Simulation summary

Task: estimate the PBEsol (partly with r2SCAN force constants) + T-matrix and Boltzmann transport result for Cd_C in carbon (C) (No. 227) (charge -2, no free-carrier scattering) (remark: the same calculation in r2SCAN missed its lab check on dopants that give free carriers; from a small supercell, whose images affect the defect strongly).
Answer: lattice heat conductivity for 1 × 10¹⁷ defects per cubic centimetre at 300 K 2280 W/(m K), lattice thermal conductivity (LTC) with 1 × 10^18 defects/cm^3 at T = 300 K 2110 W/(m K), κL at 300 K with 1 × 10¹⁹ defects/cm³ 1440 W/(m K) and lattice contribution to the thermal conductivity at 300 K with 1 × 10²⁰ defects per cm³ 463 W/(m K)